RPA@r²SCAN gives PbPt₇ [Fm3̄m, #225] a ΔEf of -0.06 eV/atom.
rev-vdW-DF2 predicts that 1T-VTe₂ (ferromagnetic) has a ΔEf of -0.30 eV/atom.
BEEF-vdW gives In3Se2S2 [C2/m] (remark: doubtful: it includes the strain energy of another functional's geometry) a ΔEf of -0.49 eV/atom.
N12 predicts that C₁₂H₈Br₂AuN₄ [P1̄, #2] (remark: doubtful: it includes the strain energy of another functional's geometry) has a ΔEf of 0.04 eV/atom.
PBEsol predicts that Ga₂In₅PSb₆ [R3m, #160] has a ΔEf of -0.08 eV/atom.
RPA@r²SCAN predicts that Cu3GeO4 [I-42m] has a ΔEf of -1.00 eV/atom.
vdW-DF-C09 predicts that Al₂CdNi₃ [P4/mmm, #123] (remark: doubtful: it includes the strain energy of another functional's geometry) has a ΔEf of -0.44 eV/atom.
PET-OMat-S (machine-learned potential) gives Ni₃MnHf₂ [R3̄m, #166] a ΔEf of -0.40 eV/atom.
rSCAN gives CsLaPb2O6 [P4/mmm] (remark: doubtful: it includes the strain energy of another functional's geometry) a ΔEf of -1.80 eV/atom.
PET-OMAD-S (machine-learned potential) predicts that Zn₄Mg₃Si₂ [P6̄2m, #189] has a ΔEf of -0.08 eV/atom.
rev-vdW-DF2 gives Ti₃S₃Se₂Te [P3m1, #156] a ΔEf of -1.24 eV/atom.
optB88-vdW gives Cu₂YGeP [I4mm, #107] (remark: doubtful: it includes the strain energy of another functional's geometry) a ΔEf of -0.54 eV/atom.